Calculated properties

intermetallic Mo3Mn3IrAu (Pm) by DFT-LDA → average distance from the Au site to its 12 nearest neighbors 2.701 Å
intermetallic AgAuPdSn (Pm) by DFT (PBEsol) → average distance from the Au site to its 12 nearest neighbors 2.918 Å
intermetallic Fe2AuNi (P2/m) by DFT (PBE) → average distance from the Au site to its 12 nearest neighbors 2.663 Å